amorphous SiO$_2$ with 4.1×10¹⁴ OH/cm², Mo(CO)6 adsorbed on a full inhibitor layer of (dimethylamino)dimethyl(octyl)silane (bound by SiMe2(nOct)(NMe2) + H* → SiC10H23* + C2H7N; 2.8 per nm²), less one molecule per cell,, supercell area of 1.45 nm² | transition-state theory on HSE06-D3(BJ)//r2SCAN+rVV10 (remark: not checked against measurements; a better pose may have been missed; one patch of a glass that a learned potential made; the reference layer relaxed to a lower form; the slab has a lower form; with estimated vibrations) | Arrhenius desorption activation energy of the intact molecule at 250 °C: 0.44 eV | base-10 logarithm of the rate constant for desorption of the intact molecule in s⁻¹ at 150 °C: 11.2 | base-10 logarithm of the rate constant for desorption of the intact molecule in s⁻¹ at 250 °C: 12.2 | base-10 logarithm of the rate constant for desorption of the intact molecule in s⁻¹ at 350 °C: 12.9
bare W(110), WOCl4 adsorbed on a full inhibitor layer of aniline (bound by aniline → C6H6N* + ½ H2; 2.7 per nm²), less one molecule per cell,, 1.48 nm² cell | transition-state theory on rev-vdW-DF2//r2SCAN+rVV10 (remark: not checked against measurements; with estimated vibrations) | Arrhenius desorption activation energy of the intact molecule at 400 °C: 4.34 eV | base-10 logarithm of the rate constant for desorption of the intact molecule in s⁻¹ at 250 °C: -24.1 | base-10 logarithm of the rate constant for desorption of the intact molecule in s⁻¹ at 400 °C: -14.8 | base-10 logarithm of the rate constant for desorption of the intact molecule in s⁻¹ at 550 °C: -8.9